Computed values

tetragonal Au2CdGeS4 (I-42m), using the Ag2CdGeS4 cell parameters by hybrid DFT (HSE06) -> theoretical minimum direct band gap 0.598 eV